Within r2SCAN+rVV10, the reaction C6H5S* + H2O → PhSH + OH* at a full inhibitor layer of benzenethiol (bound by PhSH → C6H5S* + ½ H2; 2.0 per nm²) on bare W(110) surface (A = 1.48 nm² per cell) is found to have a lower bound on the transition state's imaginary frequency of 732 cm-1 and a zero-point correction to the transition-state energy (relative to the separated reactants) of -0.05 eV.
The reaction C8H11O2Si* + H2 → C8H12O2Si + H* at a full inhibitor layer of trimethoxy(phenyl)silane (bound by SiPh(OMe)3 + H* → SiC8H11O2* + CH4O; 1.8 per nm²) on a-Al₂O₃ with an OH site density of 7.2 sites/nm² (A = 1.11 nm² per cell) was studied in r2SCAN+rVV10 (remark: one patch of a glass that a learned potential made; the slab has a lower form), where its lower bound on the transition state's imaginary frequency equals 1156 cm-1 and its zero-point correction to the transition-state energy (relative to the separated reactants) equals 0.11 eV.